Calculated properties

ωB97M-V//ωB97X-D3(BJ) predicts that the product complex of the gas-phase protolysis Ni(CH2CHCH2)2 + HI → Ni(CH2CHCH2)I + CH3CHCH2 (singlet) (remark: not checked against measurements) has an enthalpy at 298 K relative to the separated reactants of -136.1 kJ/mol. r2SCAN gives Bi diffusion by exchange with a vacancy in tantalum nitride (TaN) in P$\bar{6}$2m, No. 189 (occupying the Ta lattice site, associated with a missing Ta atom) (remark: not checked against measurements; activation energies built on it missed their lab check) a migration barrier (along [001]) of 4.95 eV, a upper bound on the migration barrier (in all three dimensions) of 6.30 eV and a top of the highest hop in which the guest moves (above the lowest guest-vacancy pair) of 0.55 eV. r2SCAN predicts that an added Hf atom in a-Ru$_{80}$P$_{20}$ (starting positions at the largest voids, after relaxation, mean over sites) (remark: not checked against measurements; a learned potential made the glass) has a solution energy (against bulk Hf) of -0.95 eV. HSE06 ΔSCF on r²SCAN geometries gives a hydroxyl's O at interstitial H (charge +1) in amorphous In-Zn oxide (In:Zn = 1:5) (remark: a learned potential made the glass; without the cell's charged background, about 0.2 eV higher per unit of positive charge; some sites include a lasting rearrangement of the glass) a core-level O 1s binding-energy shift (relative to its element's mean in the defect-free film, mean over 27 sites) of 1.52 eV, a core-level O 1s binding-energy shift (relative to its element's mean in the defect-free film, lowest of 27 sites) of 0.79 eV, a core-level O 1s binding-energy shift (relative to its element's mean in the defect-free film, highest of 27 sites) of 2.57 eV, a core-level O 1s binding-energy shift (relative to its element's mean in the defect-free film, mean over the 6 sites where it's bonded to 1 In and 2 Zn) of 1.57 eV and a core-level O 1s binding-energy shift (relative to its element's mean in the defect-free film, mean over the 19 sites where it's bonded to 3 Zn) of 1.56 eV. LAK on r²SCAN geometries predicts that an In atom (bonded to 5 O; to 6 O without the defect; 3.89 Å from the defect) at interstitial H (charge -1; as a hydroxyl; nearest metals In at 2.5 Å, In at 2.6 Å, In at 2.6 Å, In at 2.7 Å and In at 3.0 Å) in amorphous-phase In$_{2}$O$_{3}$ (remark: such values missed their lab check, which had only other elements; a learned potential made the glass; it may ionize in a larger cell; metals trap two of the electrons, and in HSE06 such forms are almost never as stable as charge +1; includes a lasting rearrangement of the glass) has a quadrupole coupling C_Q of ¹¹⁵In of 192 MHz. r2SCAN predicts that As-site Si adjacent to As-site Se in cubic gallium arsenide (charge 0, atom: Ga with 1 Si at 2.37 Å, 2 As at 2.45 Å and 1 Se at 2.60 Å, 2.4 Å from the defect) has a Bader charge of Ga (ground state) of 0.51 e and a change in the Bader charge of Ga (from the perfect crystal) of -0.16 e. a mean-field microkinetic model on r²SCAN+rVV10//rev-vdW-DF2 (worse than guessing on published processes) gives thermal ALD of TiSi on Si-terminated TiSi(210) (axes b < c < a) from Ti(CH3)2Cp2, then SiCl4, then H2 (doses: 10 Pa for 2 s then 100 Pa for 10 s then 100 Pa for 10 s, with 5 s purges) (remark: this model missed its lab check; growth from the precursor alone may be false; the model has no sink for the precursor's carbon, so any that stays limits growth; some by-products' volatility is assumed; no growth of TiSi, with solid SiC favoured; that may be false, as this functional puts deposition too far uphill) a net Si growth per cycle (100 °C) of 0.00 atoms/nm² and a net Ti growth per cycle (100 °C) of 0.00 atoms/nm². HSE06 predicts that interstitial hydrogen close to the interface between Si$_{3}$N$_{4}$ and GaN(1$\bar{1}$00) (4.6 Å deep in the amorphous Si$_{3}$N$_{4}$ measured from interface #2, number of bonds: 1 to N for charge +1 e, 1 to Si for charge -1 e) (remark: one site in one model; a metastable level; this method missed its lab check) has a transition level above valence band of GaN (0/-1) of 1.60 eV, a transition level below conduction band of GaN (0/-1) of 1.61 eV, a transition level above valence band of amorphous Si3N4 (0/-1) of 0.67 eV and a transition level below conduction band of amorphous Si3N4 (0/-1) of 3.78 eV.